Calculated properties

1. In2PSb, (110) thin film, t ≈ 9 Å, outermost P atoms replaced with N: PBEsol+D3 ionization potential (IP) 4.65 eV
2. HfCoSi in Pnma, (001) surface, 14.0 Å film: HISS (remark: doubtful: it includes the strain energy of another functional's geometry) surface energy per unit area 3.06 J m⁻²
3. Al2In2BAs5 in R3m, #160, (11-20) face, 4.0-Å-thick slab: HISS ionization potential (IP) 5.85 eV
4. hafnium titanium nitride (HfTi7N8) in Cmmm, #65, neutral interstitial N (N_{i}), supercell size: 32 atoms: SOGGA D(E) averaged from about 0.4 eV below to about 0.4 eV above E_F 0.381 states/eV per atom
5. Mo-Rh-Al compound MoRh3Al2 in P4/mmm, #123, Ni incorporated on the Rh sublattice (Ni_{Rh}) (13-fold site), 1 of 12 replaced: r²SCAN substitutional energy 0.85 eV
6. ScTiNi4Ga2 in Amm2: GGA-PBEsol D(E) averaged from about 0.4 eV below to about 0.4 eV above E_F 0.690 states/eV per atom
7. Co2Pt2Cu in Imm2, (110) surface, 4.3 Å film: PBEsol+DMFT theoretical E_gap 0.00 eV
8. Y6ScInN8 in P2/m, neutral Y vacancy (site 4 of 4), 32-atom cell: r²SCAN total spin moment m_s of the cell 2.967 μB, maximum local spin moment 0.281 μB
9. Hf-In compound HfIn2 in Cmmm, #65: PET-OMat-S (machine-learned potential) min. optical phonon freq. at Γ (imag. as negative) 83.14 1/cm
10. Y-Ag-In compound Y3Ag2In in P4/mmm, #123, (1 1 0) face, 10.2-Å-thick slab: GGA-PBEsol surface energy per unit area 1.10 J m⁻²
11. OsKOCl4 in C2/m, #12, free-standing 2D crystal, 2-layer-thick film: HSE06+D3(BJ) theoretical E_gap 0.00 eV
12. barium ruthenium vanadium oxide (BaRuV2O8) in P-3m1, #164, (10-10) face, 14.3-Å-thick slab: HSE theoretical E_gap 0.00 eV
13. TiNbZnSn in Pmmm: GGA-PBEsol D(E) averaged from about 0.4 eV below to about 0.4 eV above E_F 0.526 states/eV per atom
14. In3AlAs4 in Amm2, neutral In-on-Al antisite, 32-atom cell: DD-PBE0 theoretical maximum bandgap in the neighbourhood of the Fermi energy 0.506 eV, theoretical energy of the lowest unoccupied state relative to the highest occupied state 0.506 eV
15. Y2PtTe in R3m, (11-20) surface, 10.3 Å film: r2SCAN+SOC D(E) averaged from about 0.2 eV below to about 0.2 eV above E_F 0.367 states/eV per atom
16. cubic ZnS, Pd incorporated on the Zn sublattice (Pd_{Zn}), 1 of 16 replaced: r2SCAN+D3(BJ)-ATM substitutional energy 2.97 eV
17. yttrium manganese aluminum germanide (Y3MnAl3Ge2) in P-62m, #189: MS0 (remark: not the ground state) total magnetic moment per atom 0.25 Bohr magnetons per atom
18. Ti-W-Al compound Ti2WAl in Fm-3m, #225, Hf incorporated on the Ti sublattice (Hf_{Ti}), 1 of 16 replaced: r2SCAN+SOC substitutional energy 0.39 eV
19. barium palladium sulfide (BaPdS2), (110) thin film, t ≈ 11 Å, outermost Ba atoms replaced with Sr: HSEsol theoretical minimum direct band gap 1.568 eV
20. Re3Ru in Imm2, (100) surface, 4.1 Å film: GGA-PBEsol work function Φ 4.57 eV
21. Ti2Hf3Se9Te in P3m1, #156, neutral Se vacancy defect (Vac_{Se}) (site 1 of 9), supercell size: 45 atoms: rVV10 D(E) averaged from about 0.4 eV below to about 0.4 eV above E_F 0.417 states/eV per atom
22. Ti-V-Ga compound Ti4VGa5 in P4/mmm, #123, (1 1 0) face, 7.7-Å-thick slab: GGA-PBEsol surface energy per unit area 1.67 J m⁻²
23. Y-Ag-Ga compound Y8Ag2Ga in C2/m, #12: r²SCAN D(E) averaged from about 0.4 eV below to about 0.4 eV above E_F 0.807 states/eV per atom
24. TmIn3 in Pm-3m, (111) surface, 5.3 Å film: PET-OMat-S (machine-learned potential) surface energy per unit area 0.63 J m⁻²
25. BiTeSe4 in P-1, #2, Ge incorporated on the Bi sublattice (Ge_{Bi}), 1 of 6 replaced: rVV10 unit-cell edge length a 4.026 Å, length of lattice vector b 6.471 Å, unit-cell edge length c 6.973 Å, average distance from the dopant site to its 6 nearest neighbors 2.673 Å, volume change per atom -1.669 %
26. Ir-Co compound IrCo7 in Fm-3m, #225, neutral Co vacancy defect (Vac_{Co}) (next to 10 Co and 2 Ir), supercell of 32 atoms, under iridium-rich conditions: r²SCAN ΔE_f 1.77 eV
27. wurtzite MgTe, Hg incorporated on the Mg sublattice (Hg_{Mg}), 1 of 18 replaced: LDA (remark: doubtful: it includes the strain energy of another functional's geometry) substitutional energy 1.48 eV
28. AlGa4As3Sb2 in Cm, #8, neutral interstitial Al (Al_{i}), supercell size: 30 atoms: r²SCAN theoretical energy of the lowest unoccupied state relative to the highest occupied state 0.000 eV
29. In5Al2As7 in P1, neutral Al vacancy (site 2 of 2), 28-atom cell: HSE theoretical maximum bandgap in the neighbourhood of the Fermi energy 0.695 eV, theoretical energy of the lowest unoccupied state relative to the highest occupied state 0.000 eV
30. strontium copper phosphide (SrCuP) in P-6m2, #187, neutral Cu-on-P antisite (Cu_{P}), supercell size: 24 atoms: AM05 D(E) averaged from about 0.4 eV below to about 0.4 eV above E_F 0.351 states/eV per atom
31. lithium mercury bromide (Li2HgBr4) in I-42m, #121, neutral Li-on-Hg antisite (Li_{Hg}), 35-atom supercell, referenced to the pure elements: MACE-MPA-0 (machine-learned potential) ΔE_f -1.61 eV
32. Hf-Zr-W-Ag compound Hf3ZrW4Ag4 in I4mm, #107: r2SCAN+SOC (remark: doubtful: it includes the strain energy of another functional's geometry) ΔH_mix relative to HfWAg (P4/nmm) and ZrWAg (P4/nmm) 2.510 meV atom⁻¹